DFT results

MgP2H8 (space group P-3m1) / rev-vdW-DF2 / density of states within about 0.4 eV of the Fermi energy 0.273 states/eV per atom
La5Ge3 (space group P6_3/mcm) / PBEsol / density of states within about 0.4 eV of the Fermi energy 0.999 states/eV per atom
Li3Fe3TeO8 (space group R-3m), +0.8% uniaxial strain along [0001] / PBEsol (remark: doubtful) / density of states within about 0.4 eV of the Fermi energy 0.397 states/eV per atom / near-E_F spin polarization -86.44 %
GdFeO3-type RuSrO3 / PBE / density of states within about 0.4 eV of the Fermi energy 0.845 states/eV per atom
W3TaS8 (space group Pmm2), -3% (010) biaxial strain, out-of-plane dimension fixed / GFN1-xTB (tight binding) / density of states within about 0.4 eV of the Fermi energy 0.367 states/eV per atom / strain energy per atom 23.62 meV per atom / mean in-plane stress (negative in compression) -8.024 GPa
MoW2NbSe8 (space group Imm2), (010) in-plane biaxial strain of +1.5% / PBE+D3(BJ) (remark: doubtful) / density of states within about 0.4 eV of the Fermi energy 0.273 states/eV per atom
WMoN2 (space group Imm2) / PBE / density of states within about 0.4 eV of the Fermi energy 0.555 states/eV per atom
Zr2SeTe3 (space group P-3m1) / r2SCAN / density of states within about 0.4 eV of the Fermi energy 0.291 states/eV per atom
TaC (space group P6_3mc) / PBEsol / density of states within about 0.4 eV of the Fermi energy 0.374 states/eV per atom
Al10CuPt4 (space group I4/mmm), [110] axis strained uniaxially by -2.4% / PBE / density of states within about 0.4 eV of the Fermi energy 0.367 states/eV per atom / strain energy per atom 2.985 meV per atom / uniaxial stress (+ tensile, − compressive) -2.436 GPa
Mo2ZrHfSi2 (space group Pmc2_1), +1.6% (001) biaxial strain, out-of-plane dimension fixed / LDA / density of states within about 0.4 eV of the Fermi energy 0.504 states/eV per atom
Ta9Co2S6 (space group P-62m), +1.5% biaxial strain in the (0001) plane / RPBE / density of states within about 0.4 eV of the Fermi energy 0.492 states/eV per atom
VTiW2O8 (space group Cmm2) / LAK / density of states within about 0.4 eV of the Fermi energy 0.348 states/eV per atom
ordered Si1.5Ge0.5C (space group P3m1), under 2 GPa / LDA (remark: doubtful: the average over energy may be far from the value at the Fermi level itself, and can even change the other way) / density of states within about 0.4 eV of the Fermi energy 0.218 states/eV per atom
Ba2Pt5Pd5 (space group Cmmm), -2.25% biaxial strain in the (001) plane, other dimensions held / LDA / density of states within about 0.4 eV of the Fermi energy 0.695 states/eV per atom
Ru5CoLu2B4 (space group Cmmm), +2% (010) biaxial strain, out-of-plane dimension fixed / AM05 / density of states within about 0.4 eV of the Fermi energy 0.693 states/eV per atom / strain energy per atom 16.91 meV per atom / mean in-plane stress (negative in compression) 9.950 GPa